Computed values

Ti_2/ML-MoS2 (ML = monolayer), unreacted on the surface
functional: r2SCAN+rVV10
remark: this method missed its lab check; rests on an intact structure that is metastable against reacting with the surface
energy of the heaped or upright form less the flat-lying form: 1.96 eV

cluster of 6 Ir atoms on α-cristobalite SiO2(101) terminated by 2.4 OSi(CH3)3 and 2.4 OH groups per square nanometer, unreacted on the surface
functional: HSE06+D3(BJ)//r2SCAN+rVV10
remark: the same calculation in r2SCAN+rVV10 missed its lab check; may include a change of the surface itself; an atom lies within the surface; rests on an intact structure that is metastable against reacting with the surface; the flat form isn't level
energy of the heaped or upright form less the flat-lying form: -1.03 eV